First-principles data

r2SCAN+rVV10 predicts that GeTaWS7 (space group Pm) has a formation energy of -0.6 eV atom⁻¹.

r2SCAN predicts that Ba2MoNbO6 (space group Pm-3m, No. 221) has a density ρ of 6.81 g cm⁻³, a decomposition energy (negative if stable) of 16 meV atom⁻¹, a cohesive energy of the solid of 6.23 eV atom⁻¹ and a density of states at the Fermi level of 0.11 per eV per atom.

Experiment gives O7V2W (monoclinic, C2) a density of 5.41 g/cm³ (directly measured, not X-ray). r2SCAN+U+rVV10 predicts that O7V2W (space group P21, No. 4) has a density ρ of 6.22 g cm⁻³ and a decomposition energy (negative if stable) of 29 meV atom⁻¹.

PBEsol+DMFT at 600 K with a fixed double counting, paramagnetic predicts that HP-LaPdSn has a calculated paramagnetic-phase band gap from dynamical mean-field theory of 0.0 eV, a ratio of the DMFT effective mass to the band mass of 1.01, a linear specific-heat coefficient γ (DMFT, per f.u.) of 2.2 mJ/(mol K²), a highest DMFT-calculated instantaneous local moment along the quantization axis of 0.74 μ_B and a largest long-lived local moment along one axis in paramagnetic DMFT of 0.01 μ_B.

r2SCAN+U predicts that Al4B8Mn8O24PoS (space group P-42m, No. 111) has a calculated energy gap of 3.2 eV.

r2SCAN gives the (100) surface plane of Al6Co5Mn (space group Cmmm, No. 65) a surface energy of 2.1 J/m².

r2SCAN gives AlCaCo2Si2 (space group Cmcm, No. 63) a magnetic moment per atom of 0.0 μ_B/atom.

r2SCAN predicts that B2GaPt2 (space group P21, No. 4) has a formation energy of -0.3 eV atom⁻¹.

r2SCAN+rVV10 gives FeLa2Te4 (space group P-1, No. 2) a formation energy of -1.3 eV atom⁻¹.

HSE06 predicts that Al6O16TaV3 (space group P-1, No. 2) has a Young's modulus calculated with HSE06 of 332 GPa, a HSE06 shear modulus G of 131 GPa and a bulk modulus of 239 GPa.

HSE06 predicts that Al2VO4 (space group Imma) has a calculated minimum vertical gap between the valence and conduction bands of 2.31 eV, a density ρ of 4.15 g cm⁻³ and a decomposition energy (negative if stable) of 14 meV atom⁻¹.

r2SCAN+rVV10 predicts that Se6SiZr2 (space group P21/m, No. 11) has a formation energy of -1.1 eV atom⁻¹.

HSE06 predicts that Li8AgBi3 (space group P63/mcm) (remark: without spin-orbit coupling) has a calculated energy gap of 0.4 eV.

r2SCAN predicts that N24NaSr11Ti8V4 (space group Cm, No. 8) has a largest site-resolved magnetic moment of 0.61 μ_B, a μ0M of 0.00 T, a magnitude of the spin polarization at the Fermi level of 0.00 % and a ferromagnetic stabilization energy relative to the lowest competing magnetic order of -46 meV per magnetic atom.

r2SCAN predicts that Co2NiPt (space group Cmcm, No. 63) has a bulk modulus of 228 GPa.

r2SCAN predicts that the (10-1) surface plane of AuCsKPb3RbSn (space group Pc, No. 7) (another cut) (remark: may be polar) has a surface energy of 0.2 J/m².

HSE06 predicts that AlAsBeTe (space group Pmn21, No. 31) has a calculated minimum vertical gap between the valence and conduction bands of 2.25 eV.

r2SCAN gives the (10-10) surface plane of palladium metaarsenate (space group P-31m, No. 162) a surface energy of 1.2 J/m².

r2SCAN predicts that ilmenite sodium antimonate (space group R-3, No. 148) has an electronic dielectric permittivity εel (r2SCAN meta-GGA) of 3.10.

r2SCAN predicts that GaO3Tl (space group P63/mmc, No. 194) has an atomic volume of 12 A^3/atom.

r2SCAN+rVV10 gives TiAuP (space group Pm) a density ρ of 9.41 g cm⁻³, a decomposition energy (negative if stable) of 53 meV atom⁻¹, a cohesive energy of the solid of 4.93 eV atom⁻¹ and a density of states at the Fermi level of 0.37 per eV per atom.

r2SCAN+U predicts that HfNi3O5 (space group Pmn21, No. 31) has a formation energy of -1.9 eV atom⁻¹.

r2SCAN gives CdZnTe2 (space group P-4m2) an atomic volume of 32 A^3/atom.

r2SCAN predicts that the (10-10) surface plane of ScBeCH (space group P63mc, No. 186) has a surface energy of 1.2 J/m².

r2SCAN gives Br8Gd4H3Na (space group Pm, No. 6) a magnetic moment per atom of 0.0 μ_B/atom.

r2SCAN predicts that AlFeRu2 (space group P4/mmm, No. 123) has a shear modulus of elasticity of 128 GPa and a modulus of elasticity of 324 GPa.

r2SCAN+U gives NiFeHfO5 (space group P21/c) a magnetic moment per atom of 0.0 μ_B/atom.

HSE06 gives SrPbSb2O8 (space group P-1) a calculated minimum vertical gap between the valence and conduction bands of 1.78 eV.

r2SCAN+U predicts that GaO5Sc2Ti (space group Cm, No. 8) has a formation energy of -3.3 eV atom⁻¹.

r2SCAN predicts that trimanganese carbide (space group P6322, No. 182) has a largest site-resolved magnetic moment of 2.91 μ_B, a μ0M of 0.00 T, a magnitude of the spin polarization at the Fermi level of 0.00 % and a ferromagnetic stabilization energy relative to the lowest competing magnetic order of -67 meV per magnetic atom.

r2SCAN+rVV10 predicts that As3SbTh3 (space group P213, No. 198) has a calculated energy gap of 0.3 eV.

r2SCANh gives distorted perovskite strontium hafnium sulfide a calculated energy gap of 1.6 eV.